Computed values

Task: estimate the r2SCAN+rVV10 result for Ag$_{2}$HgP$_{8}$ (P2$_{1}$/c, monoclinic).
Answer: ρ 5.06 g/cm3 and E$_{coh}$ per atom 3.23 eV atom⁻¹

Q: What does r2SCAN give for Fr$_{2}$O$_{9}$Si$_{4}$ (C2/m, monoclinic)?
A: The calculated band-gap energy is 4.4 eV.

Q: What does G₀W₀@r2SCAN give for NiAs-type IrSb?
A: The τ$_{e}$ at 2 eV (G₀W₀) is 9.1 fs, the hot-electron inelastic mean free path at 2 eV calculated with G0W0 is 7.4 nm, the hot-electron inelastic mean free path at 5 eV calculated with G0W0 is 2.3 nm, the quasihole lifetime at 2 eV from one-shot GW is 6.8 fs and the G0W0 hole inelastic mean free path at 2 eV is 2.0 nm.

Task: estimate the r2SCAN+U result for ζ-V2O5 (C2/m) (temperature: 300).
Answer: four-phonon scattering fraction for heat-carrying modes at 300 K from the Boltzmann transport equation with r2SCAN+U 13.2 %, Λ$_{50}$ (r2SCAN+U phonon BTE, 300 K) 28.5 nm and r2SCAN+U phonon thermal conductivity in the a direction at 300 K from Boltzmann transport theory 2.97 W/mK
When V2O5 (Pmmn) is measured, the thermal conductivity is 4.4 W/(m K) (298 K).

Task: estimate the r2SCAN+rVV10 result for Ga$_{2}$Ir$_{2}$Mg (P-3m1, trigonal).
Answer: magnetic moment 0.0 μ_B/atom

Q: What does r2SCAN give for Sc$_{2}$Si$_{3}$ (Fdd2, orthorhombic)?
A: The clean-limit λ$_{L}$ (r2SCAN, SOC-corrected where applicable) is 79 nm, the r2SCAN superconducting coherence length in the clean limit, including any spin-orbit correction is 2317 nm, the λ⟨ω²⟩ (r2SCAN, with any SOC correction) is 295 meV² and the Allen-Dynes logarithmic average frequency ω$_{ln}$ (r2SCAN, any SOC correction included) is 24.5 meV.

Q: What does r2SCAN give for Tb2InGe2 (P4/mbm) (remark: 4f moments left out)?
A: The magnetic moment is 0.0 μ_B/atom.

Q: What does r2SCAN+rVV10 give for a (010)-oriented Cr$_{3}$FeO$_{12}$Tb$_{4}$ surface (P2$_{1}$/c, monoclinic)?
A: The surface formation energy is 2.0 J/m^2.